DFT results

At the PET-OMAD-S (machine-learned potential) level, K2Pb7 (P-3m1, #164) (remark: doubtful: it relaxed to a cell whose proportions differ from the given one's by over 8%) shows a Hill-averaged shear modulus GH of 5.25 GPa, a VRH Young's modulus of 14.66 GPa, a single-crystal elastic constant C11 of 36.04 GPa, a single-crystal elastic constant C12 of 18.35 GPa, a single-crystal elastic constant C13 of 20.11 GPa and a single-crystal elastic constant C33 of 26.52 GPa.